Simulation summary

When ZrCp(NMe2)3 adsorbed on bare Ru(0001) (intact molecule, surface coverage 0.99 nm^-2) is calculated with r2SCAN+rVV10, the sum of the net atomic Bader charges over the adsorbate is -0.06 e and the adsorbate-induced work-function shift, Δφ is -2.01 eV.

We ran rev-vdW-DF2 on H₂ adsorbed on Mo(110) in the presence of 2.3 preadsorbed ethylbenzene molecules per nm² (1.75 nm² cell, PhEt: ethylbenzene) (remark: it may split as it lands) and found that its Bader net charge Q_ads is -0.21 e, its ΔWF on adsorption is 0.04 eV and its highest-frequency harmonic mode of the adsorbate is 2236 cm⁻¹.